hydroxylated rutile SnO2(110), with 4.7 terminal OH and 4.7 bridging OH per nm², O atom (in ClMoO2; bonded to Mo; accepting an H bond from O; one of 2 alike) of the adsorbed product of the step O-H* + MoO2Cl2 → O-MoO2Cl* + HCl, surface coverage 0.78 nm⁻² / r²SCAN ΔSCF on r²SCAN+rVV10 geometries (remark: not checked against measurements; the product may have lower forms) / ΔBE(O 1s) vs. O bonded to Mo in MoO2Cl2(g): -2.42 eV / O 1s binding-energy shift excluding final-state relaxation, relative to O bound to Mo in gaseous MoO2Cl2: -1.31 eV / final-state contribution to the O 1s core-level shift relative to O bonded to Mo in gas-phase MoO2Cl2: -1.11 eV
amorphous In-Ga-Zn oxide (In:Ga:Zn = 2:1:3), O atom (neighbours Ga at 1.84 Å (which has 4 O), Zn at 1.92 Å (2 O), Zn at 2.08 Å (5 O), Zn at 2.18 Å (4 O); 3.16 Å from the defect) at an O vacancy holding two H (charge 0; as two H on metals; the missing O was bonded to 1 In and 2 Zn; nearest metals Zn at 2.2 Å, In at 2.2 Å, Zn at 2.4 Å, In at 2.9 Å and Zn at 3.2 Å) / r²SCAN ΔSCF (remark: not checked against measurements; a learned potential made the glass) / core-electron binding energy shift ΔCEBE of O 1s from the O mean in the defect-free film: 0.41 eV
a-InGaZnO4 obtained at a quenching rate of 270 K ps⁻¹, O atom (of a hydroxyl; neighbours Ga at 1.92 Å (which has 5 O), Zn at 2.01 Å (4 O), In at 2.50 Å (5 O); H at 0.971 Å; 0.97 Å from the defect) at interstitial H (charge -1; as a hydroxyl; nearest metals Zn at 2.4 Å, Ga at 2.4 Å, Ga at 2.5 Å, In at 2.7 Å and Zn at 2.7 Å) / r²SCAN ΔSCF (remark: a learned potential made the glass; the structure isn't a minimum in HSE06; it may ionize in a larger cell; metals trap two of the electrons, and in HSE06 such forms are almost never as stable as charge +1; without the cell's charged background, about 0.2 eV higher per unit of positive charge) / core-electron binding energy shift ΔCEBE of O 1s from the O mean in the defect-free film: 1.54 eV
amorphous HfO2 sandwiched between two W(110) electrodes, O atom (bonded to 3 Hf at 2.04 to 2.27 Å; 3.5 Å into the amorphous HfO2 from the electrode's outer plane) in a stack / r²SCAN ΔSCF (remark: atoms' shifts narrowly missed their lab check; one small model of the interface; the stack has a lower, rebuilt form; the shift's zero is unsure by a few tenths of an eV) / EB − ⟨EB⟩ for O 1s (average taken in amorphous HfO2, 3–5.5 Å from the metal): 0.18 eV
wurtzite ZnO (space group P63mc), lead substituting for zinc, charge 0, atom: O with 4 Zn at 1.98 to 2.00 Å, 3.3 Å from the defect / PBEsol ΔSCF on r²SCAN geometries (remark: such values missed their lab check) / ΔEB(O 1s) relative to the perfect crystal: 0.09 eV
amorphous Ga-Zn-O with Ga:Zn = 5:1, O atom (neighbours Ga at 1.82 Å (which has 4 O), Ga at 1.87 Å (4 O), Zn at 1.93 Å (4 O); 3.18 Å from the defect) at an O vacancy holding two H (charge 0; as two H on metals; the missing O was bonded to 3 Ga; nearest metals Ga at 1.6 Å, Ga at 2.0 Å, Ga at 2.1 Å, Ga at 3.5 Å and Ga at 3.5 Å) / LAK ΔSCF on r²SCAN geometries (remark: not checked against measurements; a learned potential made the glass) / core-electron binding energy shift ΔCEBE of O 1s from the O mean in the defect-free film: 0.58 eV
bixbyite In2O3, fluorine at an interstitial site, charge -1, atom: O with 4 In at 2.09 to 2.32 Å and 1 F at 2.45 Å, 2.4 Å from the defect / PBEsol ΔSCF on r²SCAN geometries (remark: such values missed their lab check) / ΔEB(O 1s) relative to the perfect crystal: -0.64 eV
monoclinic ZrO2 (space group P21/c), cadmium substituting for zirconium, charge 0, atom: O with 1 O at 1.48 Å and 3 Zr at 2.23 to 2.29 Å, 4.5 Å from the defect / HSE06 ΔSCF on r²SCAN geometries (remark: such values missed their lab check) / O 1s core-level shift relative to the same site in the perfect crystal: 3.19 eV / O 1s core-level binding energy shift relative to the average over O sites in the perfect crystal: 2.94 eV
ZrO2 on Al2O3 (both amorphous), O atom (bonded to 1 H at 0.96 Å and 3 Zr at 2.21 to 2.40 Å; bonded to the added H; 0.5 Å into the amorphous ZrO2 from the interface) at interstitial H (charge +1; at the interface) in a stack / PBEsol ΔSCF on HSE06 geometries (remark: atoms' shifts narrowly missed their lab check; one small model of the interface) / O 1s core-level shift with respect to the mean binding energy in the interior of a-ZrO2 without the defect: 2.41 eV / O 1s core-level shift in the initial-state approximation, relative to the average for atoms inside the amorphous ZrO2 in the absence of the defect: 1.58 eV / O 1s binding energy shift arising from final-state effects, relative to the average line inside the amorphous ZrO2 in the absence of the defect: 0.83 eV
cubic Y2O3, chlorine substituting for oxygen, charge +1, atom: O with 4 Y at 2.14 to 2.36 Å, 4.7 Å from the defect / r²SCAN ΔSCF (remark: such values missed their lab check) / ΔEB(O 1s) relative to the perfect crystal: 0.55 eV / initial-state term of ΔEB(O 1s) (defective minus perfect crystal): 0.48 eV / final-state contribution to the O 1s core-level shift relative to the perfect crystal: 0.07 eV
amorphous HfO2 and amorphous SiO2 between TiN(001) electrodes with 1.7 more O per nm², O atom (bonded to 3 Hf at 2.07 to 2.19 Å; 4.3 Å into the amorphous HfO2 from the electrode's outer plane) in a stack / r²SCAN ΔSCF (remark: atoms' shifts narrowly missed their lab check; one small model of the interface; the shift's zero is unsure by a few tenths of an eV) / EB − ⟨EB⟩ for O 1s (average taken in amorphous HfO2, 3–5.5 Å from the metal): 0.06 eV
a-InGaZnO (In:Ga:Zn = 3:1:1), O atom (of a hydroxyl; neighbours Ga at 1.90 Å (which has 4 O), Zn at 2.00 Å (4 O); H at 0.974 Å; 0.97 Å from the defect) at interstitial H (charge -1; as a hydroxyl; nearest metals Ga at 2.4 Å, Zn at 2.7 Å, Ga at 2.8 Å, Zn at 2.8 Å and Zn at 3.0 Å) / HSE06 ΔSCF on r²SCAN geometries (remark: a learned potential made the glass; it may ionize in a larger cell; metals trap two of the electrons, and in HSE06 such forms are almost never as stable as charge +1; includes a lasting rearrangement of the glass; without the cell's charged background, about 0.2 eV higher per unit of positive charge) / core-electron binding energy shift ΔCEBE of O 1s from the O mean in the defect-free film: 1.46 eV